At the optB88-vdW//rev-vdW-DF2 level, CH₃O* → CH₃* + O* on Mo(321) (remark: the same calculation in rev-vdW-DF2 missed its lab check) shows an activation barrier from the adsorbed reactant of 1.31 eV. According to r2SCAN+rVV10//rev-vdW-DF2, surface dissociation of adsorbed N₂ to 2 adsorbed N atoms on the silicon-terminated (10-12) facet of TaSi₂ (remark: the same calculation in rev-vdW-DF2 missed its lab check) has an activation barrier from the adsorbed reactant of 1.12 eV and an energy of the transition state relative to the gas-phase reactant of 0.71 eV. According to rev-vdW-DF2, CHCCH* dissociation into CHC* and CH* on Ir(111) (remark: this method missed its lab check) has an activation barrier from the adsorbed reactant of 1.25 eV. According to r2SCAN+rVV10//rev-vdW-DF2, dissociation of adsorbed AlH₃Br into AlH₃* and Br* on Al-terminated Al₃Ti(110) (remark: the same calculation in rev-vdW-DF2 missed its lab check) has an activation barrier from the adsorbed reactant of 0.39 eV.